First-principles data

According to CCSD(T)//ωB97X-D3(BJ), Co(NH$_2$) → Co + NH$_2$ (gas phase) (remark: not checked against measurements) has an energy required to break the bond at T = 0 K of 2.96 eV.
According to PBE0-D3(BJ)//ωB97X-D3(BJ), the gas-phase dissociation SiF3(dmp) → SiF2(dmp) + F (dmp: 3-dimethylaminopropyl) (remark: not checked against measurements) has an energy required to break the bond at T = 0 K of 6.57 eV.
At the PBE0-D3(BJ)//ωB97X-D3(BJ) level, the gas-phase dissociation Ru(cod)(CO)3 → Ru(cod)(CO)2 + CO (cod: 1,5-cyclooctadiene) (remark: not checked against measurements) shows an energy required to break the bond at T = 0 K of 1.53 eV.
According to ωB97M-V//ωB97X-D3(BJ), the dissociation of MoOCl$_3$ into MoCl$_3$ and O in the gas phase (remark: not checked against measurements) has an energy required to break the bond at T = 0 K of 5.81 eV.